Simulation summary

Within GGA-PBEsol, Mn_Al at the (101)[010] symmetric tilt grain boundary in θ-CuAl₂ (one impurity atom per 0.92 nm²) (remark: not checked against measurements; a lower structure of the clean boundary exists) is found to have an energy change on moving the solute from a substitutional site in bulk CuAl₂ to the most stable segregation site of -0.06 eV.